First-principles data

Crystal; Space group; Method; Result
Cd15 Nd4 S21; P31m; r²SCAN with the gap of HSE06, with independent particles; "thin-film extinction coefficient (k) at λ = 193 nm 1.27; 193 nm refractive index (RI) of the film 2.34"
O1 Si3 Ta2 Zr3; P63/mcm; r²SCAN, with independent particles; "thin-film extinction coefficient (k) at λ = 193 nm 2.09; 193 nm refractive index (RI) of the film 2.16; layer thickness d (OD = 3, λ = 193 nm) 50 nm"